First-principles data

Mo substituting for Ru at the Σ3 (111)[1-10] symmetric tilt grain boundary in CsCl-type RuAl, one solute atom per 0.62 nm² by PBEsol (remark: not checked against measurements; may depend strongly on the coverage; the fracture surfaces are metastable) → change in ideal work of separation per segregant atom, Rice-Wang thermodynamic model, segregant at its most favourable site on either fracture surface (negative if embrittling) -1.73 eV
dissociation of adsorbed cyclo[C(CH₃)N(CH₃)SiHN(CH₃)] into cyclo[C(CH₃)N(CH₃)SiN(CH₃)]* and H* on Ni(111) by rev-vdW-DF2 (remark: this method missed its lab check; the barrier may be far too high, as the top wasn't joined to the reactant; no saddle, as the path falls straight to the products) → proposed-path barrier height above the adsorbed initial state 0.31 eV
solid Mn(C11H21Si2)2 (C11H21Si2 has SMILES C[Si](C)(C)c1cc[c-]([Si](C)(C)C)c1), molecular crystal in the P21/c structure, primitive cell of 4 formula units by r²SCAN+rVV10//rev-vdW-DF2 (remark: the same calculation in rev-vdW-DF2 missed its lab check on differences between like compounds) → ΔE_sub (static, no vibrations) 144.5 kJ/mol, heat of sublimation at 298 K (approximated as static energy − 2RT) 139.6 kJ/mol
niobium disilicide (#180), vacancy-mediated migration of manganese, occupying the Nb lattice site, associated with a missing Nb atom by optB86b-vdW on r²SCAN geometries (remark: not checked against measurements) → solute–vacancy binding enthalpy at 0 K (positive when the pair is bound) 0.32 eV
bare hexagonal La2O3(0001), Cl atom (bonded to 3 La of the surface) of reacted SiMe3Cl (split into C3H9Si (on O) and Cl (on La)), coverage 0.83 per nm² by r²SCAN ΔSCF on r²SCAN+rVV10 geometries (remark: its lab check passed, but had no case like this; other products may be lower; a little less sure, as it converged slowly) → Cl 2p3/2 BE (vs. E_vac of the adsorbate-free surface, one-point calibration to experiment) 202.37 eV
low-density non-crystalline InGaZnO₄ (mass density 4.75 g/cm³), metal with a share of the trapped electrons at interstitial H (charge -1; with two electrons trapped on metals) by LAK on r²SCAN geometries (remark: such values missed their lab check; a learned potential made the glass; some sites may ionize in a larger cell; some sites aren't minima in HSE06; some sites include a lasting rearrangement of the glass; most sites are probably less stable than at charge +1) → mean absolute ⁶⁷Zn quadrupolar coupling constant C_Q over 8 sites where that atom is Zn 28.1 MHz, smallest absolute ⁶⁷Zn NQCC (C_Q) of 8 sites with Zn in that position 17.0 MHz, highest absolute value of C_Q(⁶⁷Zn) across 8 Zn-occupied sites 42.6 MHz, 1σ dispersion in the magnitude of C_Q (e²qQ/h) for ⁶⁷Zn over 8 zinc sites 9.3 MHz
bare MgO(100), ligand transfer O* + COF2 → O-COF* + F*, which hands F to a top Mg atom (originally bonded to 5 O), 1.41 nm² cell by ωB97M-V//r²SCAN+rVV10 (remark: not checked against measurements; a lower path may exist; the saddle may be that of another motion) → intrinsic activation energy (relative to the adsorbed reactant) 0.66 eV, saddle-point energy relative to the separated reactants -0.74 eV, Ea,rev 0.01 eV
indium gallium oxide (amorphous, 1 In per 2 Ga), O atom (bonded to 1 In and 2 Ga; 3.04 Å from the defect) at an O vacancy (charge +2; the missing O was bonded to 1 In and 2 Ga; nearest metals Ga at 2.1 Å, Ga at 2.4 Å, Ga at 2.8 Å, In at 3.2 Å and Ga at 3.4 Å) by LAK on r²SCAN geometries (remark: such values missed their lab check; a learned potential made the glass; includes a lasting rearrangement of the glass) → ¹⁷O quadrupolar coupling constant C_Q 5.73 MHz
one V atom on free-standing monolayer 1H-MoS2 with Re in place of one Mo by rev-vdW-DF2 on r²SCAN+rVV10 geometries (remark: the same calculation in r2SCAN+rVV10 missed its lab check) → ETS (through-sheet penetration, free atom = 0) -2.10 eV, transition-state energy for passing through the sheet, relative to an adatom on the pristine sheet 0.56 eV
vacant O site near the interface of the Hf₀.₅Zr₀.₅O₂/SiO₂ stack on the (001) face of Si, 2.6 Å deep in a-SiO₂ on the lower Si(001) face, interface 4, 2 Si neighbours by HSE06 (remark: one site in one model) → net spin magnetic moment in charge state 0 0.00 μB, smallest Si-Si interatomic distance across the vacant site (charge state 0) 5.31 angstrom
ruthenium monosilicide (#221), interstitial lithium (Liᵢ) diffusion by r2SCAN → QTAIM (Bader) net atomic charge of Li at the saddle point 0.73 e, magnetic moment of Li at the transition state 0 μB, saddle-point relaxation volume 14.1 Å^3, d_min(Li-Si) at the TS 1.97 angstrom, d_min(Li-Ru) at the TS 2.18 angstrom
a-HfO₂ on a-InGaZnO₄, O atom (bonded to 1 Ga at 1.85 Å and 2 In at 2.12 to 2.20 Å; 4.6 Å from the defect's centre; 4.6 Å into the amorphous InGaZnO4 from the interface) at an O vacancy (charge 0; 0.9 Å into the amorphous InGaZnO4 from the interface) in a stack by HSE06 ΔSCF (remark: atoms' shifts narrowly missed their lab check; one small model of the interface) → change in the same atom's O 1s binding energy on introducing the defect 0.13 eV
α-cristobalite SiO₂(101) with a single-silanol surface concentration of 4.9 × 10¹⁴ cm⁻², reaction O-SiH3* + tBuOH → O-SiH2(OtBu)* + H2 (co-reactant's ligand exchange; following O-H* + SiH3(NiPr2) → O-SiH3* + HNiPr2; the grafted Si is bonded to one O of the surface), simulation cell of area 1.63 nm² by r²SCAN+rVV10 (remark: not checked against measurements) → initial-state adsorption energy ΔE_ads (negative if energetically favourable) -0.98 eV, energy of reaction ΔEr (reactants and products both separated) -1.41 eV, energy of reaction with all products still adsorbed, relative to the isolated reactants -1.45 eV, energy required to desorb the gaseous product 0.04 eV
near-surface B diffusion into the Al-terminated NiAl(100) slab, 1.5 boron atoms nm⁻², surface to subsurface (depth ≤ 2.15 Å), most stable site in each region by rev-vdW-DF2 (remark: not checked against measurements; the saddle leads to a state with a displaced host atom) → overall activation energy (no ZPE) 2.16 eV, shift in activation energy due to zero-point vibrations -0.03 eV, prefactor of the rate constant at 300 °C 8.1e+12 s⁻¹
amorphous In-Ga-Zn oxide (In:Ga:Zn = 3:2:1), In atom (bonded to 5 O and 1 H; to 6 O without the defect; 2.17 Å from the defect) at interstitial H (charge -1; as H on metal; nearest metals In at 1.8 Å, In at 2.2 Å, Zn at 2.8 Å, In at 3.2 Å and Ga at 3.4 Å) by LAK on r²SCAN geometries (remark: such values missed their lab check, which had only other elements; a learned potential made the glass; usually not the lowest form at this charge) → ¹¹⁵In NMR quadrupolar coupling parameter C_Q -273 MHz
amorphous multicomponent oxide with In, Ga and Zn cations in a mole ratio of 4:1:1, In atom (with a share of the trapped electrons; neighbours O at 2.09, 2.13 and 2.16 Å; nearest metal In at 2.85 Å; 2.69 Å from the defect) at interstitial H (charge -1; as a hydroxyl; nearest metals Ga at 2.4 Å, In at 2.7 Å, In at 2.7 Å, In at 2.9 Å and In at 3.1 Å) by r2SCAN (remark: such values missed their lab check, which had only other elements; a learned potential made the glass; metals trap two of the electrons, and in HSE06 such forms are almost never as stable as charge +1; includes a lasting rearrangement of the glass) → ¹¹⁵In NMR quadrupolar coupling parameter C_Q -316 MHz, asymmetry parameter η of the electric field gradient tensor 0.57
amorphous In-Ga oxide (In:Ga = 1:5), O atom (bonded to 1 In and 2 Ga at 1.86 to 2.10 Å), defect-free, quenched sample 7 by r²SCAN with semicore states (remark: such values missed their lab check; a learned potential made the glass) → ¹⁷O quadrupolar coupling constant C_Q 4.59 MHz
a free-standing (001) film of 6 cation layers cut from monoclinic (P21/c) ZrO2, 2×1 cell, bare, doped with 1 La for Zr and 1 interstitial H per 54 Å² cell, dopants in the middle layers by r²SCAN on r²SCAN+rVV10 geometries (remark: not checked against measurements) → dopant solution energy (H₂O and hexagonal La₂O₃ consumed, monoclinic ZrO₂ formed) 0.293 eV per La, magnitude of the doping-induced change in the vacuum-level step 0.17 eV
bare Pd(111), ordered monolayer of the carboxylic acid C9H18O2 (R-COOH → RCOO* + ½ H2, R = octyl) by rev-vdW-DF2 (remark: not checked against measurements; r2SCAN+rVV10's magnetism here may be an artefact; a small difference, which magnifies errors) → differential reaction energy per molecule from 3.81 to 4.36 molecules/nm² (negative = favorable) -0.6 eV, differential reaction energy per molecule from 4.36 to 5.09 molecules/nm² (negative = favorable) -0.6 eV
Hf₀.₅Zr₀.₅O₂(100) thin-film capacitor (tetragonal P42/nmc polymorph) with N-terminated TiN(111) electrodes at zero bias (short circuit), 8 cation planes thick, ordered alloy, clamped to the polar phase's lattice, pseudocubic indices, fourfold axis in the plane along the polar phase's long axis, rock-salt TiN strained to fit the film, abrupt single-domain model, planes counted from an interface, mean of both sides by r²SCAN+rVV10 (remark: not checked against measurements; the film didn't stay uniform, so its phase and any polarization are only the starting ones; an electrode reconstructed) → layer-projected DOS at the Fermi energy, cation layer 1 0.0094 per eV per cation, layer-projected DOS at the Fermi energy, cation layer 2 6.4e-05 per eV per cation, layer-projected DOS at the Fermi energy, cation layer 3 4.4e-06 per eV per cation, layer-projected DOS at the Fermi energy, cation layer 4 4e-07 per eV per cation
elementary step Al(C₂H₅)₃* → Al(C₂H₅)₂* + C₂H₅* on IrAl(110) (Al/Ir termination) precovered with 2.9 PF₃ per nm², A = 1.02 nm² by rev-vdW-DF2 (remark: this method missed its lab check on clean surfaces' barriers; the barrier may be far too high, as the path may not begin at the reactant's lowest pose; the saddle has no imaginary mode on a rigid slab) → apparent activation energy relative to the gas-phase reactant -0.87 eV
wurtzite AlN (P63mc), Ge on Al's site next to a vacancy of N, charge +1, spin 1/2, about Cs symmetry, nucleus: Al with 3 N at 1.86 to 1.89 Å, 3.11 Å from the atom with the most spin, mean of 2 alike by r²SCAN on HSE06 geometries → ²⁷Al CQ 12.7 MHz, site spin magnetisation (Voronoi-cell integration) 0.142 electrons
(101̄0) surface of GaN with one NH₂ group bonded to each outermost gallium and one hydrogen atom to each outermost nitrogen, band of the Hf-Cl stretch of Cl bonded to Hf (one mode per cell) at the reacting site after the step N-H* + HfCl4 → N-HfCl3* + HCl, simulation cell of 1.0 nm² by rev-vdW-DF2 (remark: not checked against measurements; the product may have lower forms) → infrared band strength per cell for out-of-plane polarisation 32 km/mol
monoclinic zirconium(IV) oxide (#14), substitutional nickel impurity at the zirconium site, charge -1, spin 1/2, about C1 symmetry, nucleus: O with 2 Zr at 2.01 to 2.09 Å and 1 Ni at 2.18 Å, 2.18 Å from the atom with the most spin by HSE06 → ¹⁷O principal hyperfine coupling constant (smallest in magnitude) -40.3 MHz, intermediate-magnitude principal value of the ¹⁷O hyperfine tensor -40.7 MHz, ¹⁷O principal hyperfine coupling constant (largest in magnitude) -73.7 MHz, core spin-polarisation contribution to A_iso(¹⁷O) 8.36 MHz
pristine ZrN(100), ordered monolayer of the carboxylic acid C11H5F17O2 (R-COOH → RCOO* + ½ H2, R = 1H,1H,2H,2H-perfluorodecyl), molecules packed at 3.82 per nm², 2 to a cell by optB88-vdW on rev-vdW-DF2 geometries (remark: not checked against measurements; noisy by about 0.05 eV) → work function of the bare surface 2.70 eV
molybdenum (#229), ordered W-for-Mo substitution (1 per 16 Mo sites), charge-neutral Mo₁₅W cell with Pm-3m symmetry, uniaxial tensile loading along [100], all other stress components relaxed to zero by r2SCAN → minimum Mo–Mo distance at maximum stress among atoms that are neighbors in the unstrained crystal 2.78 angstrom, maximum Mo-Mo distance at maximum stress among pairs that are neighbors at zero strain 3.57 angstrom, shortest Mo–W bond length at peak stress among bonds present in the unstrained crystal 2.78 angstrom, longest Mo-W distance at maximum stress among pairs that are neighbours in the undeformed lattice 3.55 angstrom
amorphous multicomponent oxide with In, Ga and Zn cations in a mole ratio of 2:1:3, In atom (with a share of the trapped electrons; neighbours O at 2.08, 2.19, 2.25 and 2.64 Å; nearest metal Ga at 2.58 Å; 3.75 Å from the defect) at interstitial H (charge -1; as a hydroxyl; nearest metals Zn at 2.4 Å, Ga at 2.5 Å, Ga at 2.5 Å, Ga at 2.6 Å and Zn at 3.3 Å) by r2SCAN (remark: not checked against measurements; a learned potential made the glass; metals trap two of the electrons, and in HSE06 such forms are almost never as stable as charge +1; includes a lasting rearrangement of the glass; without the cell's charged background, about 0.2 eV higher per unit of positive charge; with the core hole its sign may differ) → In 1s binding energy shift in the initial-state approximation, relative to the In mean in the pristine film 0.11 eV, initial-state In 1s core-level binding energy shift relative to the same atom in the defect-free structure 0.34 eV
breakdown of Rh(CO)₂ already adsorbed on rhodium (100) into Rh(CO)* and CO* by harmonic transition-state theory on r²SCAN+rVV10//rev-vdW-DF2 (remark: the same calculation in rev-vdW-DF2 missed its lab check on barriers; an earlier saddle may be higher) → log₁₀ of the forward rate constant kf (s⁻¹) at 200 °C 11.1, log₁₀ of the forward rate constant kf (s⁻¹) at 300 °C 11.3, log₁₀ of the forward rate constant kf (s⁻¹) at 400 °C 11.4, log10 of the reverse rate constant in s⁻¹ at 300 °C, per site at unit coverages 12.2
Pca2_1 HfO₂ (111) slab in vacuum (2 cation layers), P ∥ c, 4 × (O → 2 F) per face, 45 Å² cell by HSE06 on r²SCAN+rVV10 geometries (remark: not checked against measurements; it may have no barrier to the lower form; only metastable; the k-mesh can miss a band edge) → ionization potential E_vac − E_VBM at the positively polarized surface 10.43 eV, ionization energy (IE) at the face with negative polarization charge 10.87 eV, electron affinity (EA) on the face with positive polarisation charge 4.25 eV, EA of the negatively polarized surface 4.69 eV, computed band gap Eg (counting any surface states) 6.18 eV
reaction Cu(P(CH3)3)Cp(g) + 1/2 H2(g) → Cu(s) + CpH(g) + P(CH3)3(g) by RPBE//rev-vdW-DF2 (remark: this method missed its lab check, putting depositions too far uphill) → reaction energy without zero-point or thermal corrections -0.37 eV, Gibbs free energy of reaction at 200 °C and 1 bar partial pressure of each gas -0.67 eV, Gibbs free energy of reaction at 300 °C and 1 bar partial pressure of each gas -0.74 eV, Gibbs free energy of reaction at 400 °C and 1 bar partial pressure of each gas -0.80 eV
O interstitial in the interfacial region of amorphous Al₂O₃ on the (2̄01) surface of β-Ga₂O₃, 0.7 Å into the β-Ga2O3 from interface 1, bonded to 3 Ga at charge +1, bonded to 3 Ga at charge -2 by HISS (remark: one site in one model; the defect moves or rebonds away from this site; not converged with the cell's size; its depth differs with its charge; the same calculation in HSE06 missed its lab check) → effective correlation energy U_eff at charge state -1 -1.38 eV
gas-phase protonolysis of the Cp ligand of Ir(cod)Cp by HCOOH, forming Ir(HCOO)(cod) and CpH, cod: 1,5-cyclooctadiene by ωB97X-D3(BJ) → singlet TS entropy relative to isolated reactants (T = 298 K, p = 1 bar) -183.9 J/(mol K), ZPE contribution to ΔH‡ relative to the separated reactants on the singlet surface -9.7 kJ/mol